Task: estimate the HSE06 result for monoclinic O₄PtS [C2/c, no. 15].
Answer: computed minimum vertical gap between the valence and conduction bands 3.66 eV

Task: estimate the r2SCAN result for MgAg2In [Fm-3m].
Answer: shear modulus μ 27 GPa and modulus of elasticity 73 GPa

Task: estimate the r2SCAN+rVV10 result for the (0001) face of trigonal GaSiTe₃ [P-31m, no. 162].
Answer: E_vac − E_VBM 5.35 eV

Task: estimate the r2SCAN result for the (01-12) face of trigonal Co₄Fe₃Ge₂ [P-3m1, no. 164].
Answer: workfunction 4.35 eV

Task: estimate the r2SCAN result for the (112) face of tetragonal BaCu₂Sb₂ [P4/nmm, no. 129].
Answer: workfunction 3.79 eV

Task: estimate the r2SCAN result for the (11-21) surface of MgZn4Se5 [P3m1].
Answer: γ_surf 0.46 J/m^2

Task: estimate the Boltzmann equation in the hybrid HSE06 result for tetragonal Ga₄GeSb₂Te [I-42m, no. 121] (temperature: 300).
Answer: average κL at 300 K (HSE06, BTE) 13.02 W/m·K, phonon thermal conductivity κph in the direction where it is lowest, from the Boltzmann equation with HSE06 at 300 K 12.04 W/m·K, lattice thermal conductivity anisotropy ratio κ_max/κ_min at 300 K (BTE, HSE06) 1.12, average phonon linewidth as a percentage of frequency at 300 K from a BTE calculation at the HSE06 level 0.73 % and wave-like tunneling fraction of κL at 300 K from the Boltzmann transport equation with HSE06 0.69 %

Task: estimate the Boltzmann equation in r2SCAN+rVV10, with As's mass set to 121.8 result for tetragonal As₂Ga₄GeSe [I-42m, no. 121] (temperature: 300, mass of: As, mass: 121.8).
Answer: orientation-averaged phonon thermal conductivity at 300 K from the Boltzmann transport equation using r²SCAN and a modified mass for one element 15.99 W/m·K, phonon thermal conductivity κph in the highest-κ direction at 300 K, from the Boltzmann equation with r2SCAN and a modified mass for one element 16.66 W/m·K, lattice thermal conductivity along the least conductive direction at 300 K (BTE, r2SCAN, one element's atomic mass modified) 14.65 W/m·K, lattice thermal conductivity anisotropy κ_max/κ_min at 300 K with one element's mass changed (BTE, r2SCAN) 1.14, direction-averaged κL at 300 K without isotope scattering (r2SCAN phonon BTE, modified atomic mass for one element) 16.27 W/m·K and mean relative phonon linewidth at 300 K (BTE, r2SCAN, one element's mass changed) 0.71 %

Task: estimate the r2SCAN result for Al2GeS [Pna21].
Answer: crystal density 3.01 g/cm3, energy above the convex hull of competing phases 45 meV atom⁻¹ and cohesive energy 4.01 eV atom⁻¹

In the lab, V2O5 (phase not stated) shows an optical gap of 2.2 eV (undoped).
Q: What does HSE06 give for beta-V2O5 [P21/m]?
A: The computed VBM–CBM gap is 2.90 eV.

Task: estimate the r2SCAN result for rhombohedral P₂SrZr [R-3m, no. 166].
Answer: computed VBM–CBM gap 0.00 eV

Task: estimate the r2SCAN result for cubic AlIn₃Sb₄ [P-43m, no. 215].
Answer: high-frequency dielectric constant ε∞ (r2SCAN) 13.34

Task: estimate the r2SCAN+rVV10 result for the (210) surface of Sn3Te [P4/mmm].
Answer: workfunction 4.17 eV

Task: estimate the PBE0 result for rhombohedral Ba₃O₉Sc₄ [R-3m, no. 166].
Answer: ε∞ 4.00, frequency of the lowest Γ-point optical mode -74 cm-1 and max. Gamma-point phonon frequency (incl. LO/TO splitting) 738 cm-1

Q: What does r2SCAN+rVV10 give for the (010) surface of C3O6N8 [P21212]?
A: The γ_surf is 0.12 J/m^2.

Task: estimate the r2SCAN result for hexagonal BCo₆Si₂ [P-62m, no. 189].
Answer: resistivity–mean free path product 21.6 10⁻¹⁶ Ω m², ρλ along the best axis 8.3 10⁻¹⁶ Ω m², ρλ figure of merit along the least favorable axis 109.2 10⁻¹⁶ Ω m² and majority-minus-minority spin polarisation of the current 0.00 %